formula; space group; case; method; remark; result
NiAs-type AlAs; P6₃/mmc, No. 194; S-for-As substitution, 8.33% S-doped; r²SCAN; -; average DOS within approximately ±0.4 eV of the Fermi level 0.103 states/eV per atom
rutile IrO₂; -; -; LAK; -; average DOS within approximately ±0.4 eV of the Fermi level 0.471 states/eV per atom
Ta3NbIr2Al6; P3m1; -; BEEF-vdW; -; "average DOS within approximately ±0.4 eV of the Fermi level 0.550 states/eV per atom; ΔH_mix relative to Ta₂IrAl₃ (P63/mmc) and Nb₂IrAl₃ (P63/mmc) 0.754 meV atom⁻¹"
Y₃Pt₂Si₃; Cmcm, No. 63; -; SOGGA11; -; average DOS within approximately ±0.4 eV of the Fermi level 0.353 states/eV per atom
GaSiTe₄; I-4, No. 82; Al-for-Ga substitution, 1 in every 8 substituted; LDA; -; average DOS within approximately ±0.4 eV of the Fermi level 0.623 states/eV per atom
Hf2Nb2CN3; P4/mmm; Ti substituting for Hf (next to 6 N), 1 in 8; HSE; -; average DOS within approximately ±0.4 eV of the Fermi level 0.341 states/eV per atom
Pt₃Pd₁₃; Amm2, No. 38; -; r²SCAN; -; average DOS within approximately ±0.4 eV of the Fermi level 1.615 states/eV per atom
TiNi₇; Fm-3m, No. 225; vanadium-for-Ti substitution, 1 in every 4 substituted; HISS; doubtful: the cells may be in different spin or electronic states, so their differences needn't come from the stated change; "average DOS within approximately ±0.4 eV of the Fermi level 0.206 states/eV per atom; spin polarization P close to the Fermi level 0.48 %; total spin moment per cell 18.8 μ_B"
Sn₃Te₂S₂; P-1, No. 2; Bi-for-Te substitution, 1 in every 10 substituted; HSE12s; -; average DOS within approximately ±0.4 eV of the Fermi level 0.302 states/eV per atom
Co7Ge3Si; P3m1; Cu substituting for Co (next to 6 Co, 2 Ge and 3 Si), 1 in 21; GGA-PBEsol; -; "average DOS within approximately ±0.4 eV of the Fermi level 1.082 states/eV per atom; spin polarization P close to the Fermi level -25.17 %; maximum local spin moment 0.996 μ_B"
Zr₈In₂C₃N₃; P-3m1, No. 164; Pb-for-Zr substitution (next to 6 C), 1 in every 24 substituted; GGA-PBEsol; -; average DOS within approximately ±0.4 eV of the Fermi level 0.311 states/eV per atom
Ru₁₁Rh₃; P3m1, No. 156; Ag-for-Ru substitution (site 11 of 11), 9.09% Ag-doped; GGA-PBEsol; -; average DOS within approximately ±0.4 eV of the Fermi level 0.916 states/eV per atom
Fe4Co2PtNi; P4/mmm; -; GGA-PBEsol; -; "average DOS within approximately ±0.4 eV of the Fermi level 1.178 states/eV per atom; spin polarization P close to the Fermi level -26.20 %; maximum local spin moment 2.622 μ_B"
Mg₄RhNi; I422, No. 97; neutral Mg vacancy, 24-atom simulation cell; HSE; -; average DOS within approximately ±0.4 eV of the Fermi level 0.328 states/eV per atom
Pt₁₃Ag₃; Amm2, No. 38; neutral Pt vacancy (site 6 of 7), 32-atom simulation cell; GAM; -; average DOS within approximately ±0.4 eV of the Fermi level 1.247 states/eV per atom
TiRuNiAl; F-43m; neutral Ni vacancy, 32-atom cell; HSE; -; average DOS within approximately ±0.4 eV of the Fermi level 0.399 states/eV per atom
C15 TiCo₂; Fd-3m, No. 227; In-for-Co substitution, 1 in every 16 substituted; HSE; -; "average DOS within approximately ±0.4 eV of the Fermi level 0.474 states/eV per atom; spin polarization P close to the Fermi level 4.40 %; total spin moment per cell 13.79 μ_B; maximum local spin moment 1.823 μ_B"
hcp Fe; P6₃/mmc, No. 194; -; GGA-PBEsol; -; average DOS within approximately ±0.4 eV of the Fermi level 1.255 states/eV per atom
Sr3Pt4Zn4; I-42m; neutral C interstitial, 33-atom cell; BEEF-vdW; -; average DOS within approximately ±0.4 eV of the Fermi level 0.373 states/eV per atom
BaCu₃S₃; R-3, No. 148; P-for-S substitution, 1 in every 12 substituted; optB88-vdW; -; average DOS within approximately ±0.4 eV of the Fermi level 0.633 states/eV per atom
Ga₅AlN₂As₄; Cm, No. 8; Bi-for-As substitution (site 4 of 4), 1 in every 12 substituted; GGA-PBEsol; doubtful: it relaxed to a cell whose proportions differ from the given one's by over 8%; average DOS within approximately ±0.4 eV of the Fermi level 0.062 states/eV per atom
TiPt₄S₃Se₇; P3m1, No. 156; I-for-S substitution (site 1 of 3), 1 in every 9 substituted; LDA; -; average DOS within approximately ±0.4 eV of the Fermi level 0.317 states/eV per atom
Ni3Sn; P63/mmc; Au substituting for Sn, 1 in 6; GGA-PBEsol; -; average DOS within approximately ±0.4 eV of the Fermi level 1.187 states/eV per atom
Ca2Ag4ZnGa3; P-4m2; neutral Ca vacancy, 30-atom cell; HSE; -; average DOS within approximately ±0.4 eV of the Fermi level 0.392 states/eV per atom